At the r2SCAN level, Ta6RhSb in Pm-3 shows a mean Bader charge (Ta) of 0.47 e, a mean Bader charge (Rh) of -1.63 e and a mean Bader charge (Sb) of -1.19 e.

According to r2SCAN, monoclinic Cu2PtSc8 in No. 12 has a mean Bader charge (Sc) of 1.20 e, a mean Bader charge (Pt) of -3.65 e and a mean Bader charge (Cu) of -3.00 e.

At the r2SCAN level, orthorhombic RuVSi in No. 46 shows a mean Bader charge (V) of 1.14 e, a mean Bader charge (Ru) of -0.98 e and a mean Bader charge (Si) of -0.16 e.

At the r2SCAN level, tetragonal RhBaAsF in No. 129 shows a mean Bader charge (Ba) of 1.54 e, a mean Bader charge (Rh) of -0.27 e, a mean Bader charge (As) of -0.41 e and a mean Bader charge (F) of -0.86 e.

At the r2SCAN level, monoclinic ZrAg2BaF8 in No. 10 shows a mean Bader charge (Ag) of 0.80 e, a mean Bader charge (Ba) of 1.73 e, a mean Bader charge (Zr) of 2.88 e and a mean Bader charge (F) of -0.78 e.

According to r2SCAN, CsK2B4PO10 in P-1 has a mean Bader charge (Cs) of 0.90 e, a mean Bader charge (K) of 0.88 e, a mean Bader charge (B) of 2.43 e, a mean Bader charge (P) of 3.85 e and a mean Bader charge (O) of -1.63 e.

At the r2SCAN level, tetragonal AlCu2BS4 in No. 82 shows a mean Bader charge (Cu) of 0.52 e, a mean Bader charge (Al) of 2.33 e, a mean Bader charge (B) of 1.60 e and a mean Bader charge (S) of -1.25 e.

At the r2SCAN+rVV10 level, orthorhombic La7P5S in No. 63 shows a mean Bader charge (La) of 1.50 e, a mean Bader charge (P) of -1.80 e and a mean Bader charge (S) of -1.53 e.

At the r2SCAN level, monoclinic InAu8Pd2 in No. 12 shows a mean Bader charge (Pd) of 0.06 e, a mean Bader charge (Au) of -0.14 e and a mean Bader charge (In) of 0.99 e.

According to r2SCAN, rhombohedral CuBiO2 in No. 166 has a mean Bader charge (Bi) of 1.94 e, a mean Bader charge (Cu) of 0.57 e and a mean Bader charge (O) of -1.25 e.

According to r2SCAN, monoclinic Sn2PtCa2 in No. 12 has a mean Bader charge (Ca) of 1.39 e, a mean Bader charge (Pt) of -1.59 e and a mean Bader charge (Sn) of -0.59 e.

At the r2SCAN level, orthorhombic In3RhBa in No. 62 shows a mean Bader charge (Ba) of 1.14 e, a mean Bader charge (Rh) of -1.03 e and a mean Bader charge (In) of -0.04 e.

According to r2SCAN, rhombohedral discandium carbide in No. 166 has a mean Bader charge (Sc) of 1.42 e and a mean Bader charge (C) of -2.35 e.

At the r2SCAN level, orthorhombic Au2Pd8B in No. 44 shows a mean Bader charge (Pd) of 0.00 e, a mean Bader charge (Au) of -0.19 e and a mean Bader charge (B) of 0.40 e.

According to r2SCAN+rVV10, Cs4La3CeS8 in R-3m has a mean Bader charge (Cs) of 0.79 e, a mean Bader charge (La) of 1.93 e, a mean Bader charge (Ce) of 1.89 e and a mean Bader charge (S) of -1.35 e.

At the r2SCAN level, W2CoNi6 in C2/m shows a mean Bader charge (W) of 0.74 e, a mean Bader charge (Co) of -0.20 e and a mean Bader charge (Ni) of -0.22 e.

At the r2SCAN+rVV10 level, orthorhombic AlAsS4 in No. 23 shows a mean Bader charge (Al) of 2.35 e, a mean Bader charge (As) of 1.19 e and a mean Bader charge (S) of -0.89 e.

At the r2SCAN level, Sr4Zn3 in R-3m shows a mean Bader charge (Sr) of 1.17 e and a mean Bader charge (Zn) of -1.56 e.

At the r2SCAN level, Hf2PdAl2 in P4/mbm shows a mean Bader charge (Hf) of 1.19 e, a mean Bader charge (Pd) of -2.65 e and a mean Bader charge (Al) of 0.14 e.

At the r2SCAN+rVV10 level, tetragonal SnPb3Se4 in No. 123 shows a mean Bader charge (Pb) of 0.94 e, a mean Bader charge (Sn) of 0.92 e and a mean Bader charge (Se) of -0.94 e.

At the r2SCAN level, pyrite-type GeN2 shows a mean Bader charge (Ge) of 2.14 e and a mean Bader charge (N) of -1.07 e.

According to r2SCAN, B2 CoSc has a mean Bader charge (Sc) of 1.42 e and a mean Bader charge (Co) of -1.42 e.

According to r2SCAN+U, monoclinic Ba2MnP2O8 in No. 14 has a mean Bader charge (Ba) of 1.68 e, a mean Bader charge (Mn) of 1.59 e, a mean Bader charge (P) of 3.86 e and a mean Bader charge (O) of -1.58 e.

At the r2SCAN level, hexagonal InCu2Th in No. 194 shows a mean Bader charge (Th) of 1.61 e, a mean Bader charge (Cu) of -0.66 e and a mean Bader charge (In) of -0.29 e.

At the r2SCAN level, rhombohedral Al8ScY3 in No. 160 shows a mean Bader charge (Y) of 1.38 e, a mean Bader charge (Sc) of 1.35 e and a mean Bader charge (Al) of -0.69 e.

At the r2SCAN level, triclinic WCaSrBaO6 in No. 2 shows a mean Bader charge (Ba) of 1.59 e, a mean Bader charge (Sr) of 1.65 e, a mean Bader charge (Ca) of 1.57 e, a mean Bader charge (W) of 3.14 e and a mean Bader charge (O) of -1.32 e.

According to r2SCAN, monoclinic PbNaRb3O4 in No. 14 has a mean Bader charge (Rb) of 0.82 e, a mean Bader charge (Na) of 0.86 e, a mean Bader charge (Pb) of 1.79 e and a mean Bader charge (O) of -1.28 e.

According to r2SCAN+rVV10, monoclinic TlRb3Cs2Cl6 in No. 12 has a mean Bader charge (Cs) of 0.85 e, a mean Bader charge (Rb) of 0.85 e, a mean Bader charge (Tl) of 0.73 e and a mean Bader charge (Cl) of -0.83 e.

According to r2SCAN, tetragonal AuCu2Y3 in No. 123 has a mean Bader charge (Y) of 1.58 e, a mean Bader charge (Cu) of -1.49 e and a mean Bader charge (Au) of -1.76 e.

At the r2SCAN level, ScZrRuRh in F-43m shows a mean Bader charge (Sc) of 1.56 e, a mean Bader charge (Zr) of 1.58 e, a mean Bader charge (Ru) of -1.54 e and a mean Bader charge (Rh) of -1.59 e.

At the r2SCAN level, orthorhombic GaNi2Sc2 in No. 65 shows a mean Bader charge (Sc) of 1.52 e, a mean Bader charge (Ni) of -1.05 e and a mean Bader charge (Ga) of -0.93 e.

According to r2SCAN+rVV10, La2InGaSe5 in Cmc21 has a mean Bader charge (La) of 1.82 e, a mean Bader charge (In) of 0.62 e, a mean Bader charge (Ga) of 1.04 e and a mean Bader charge (Se) of -1.06 e.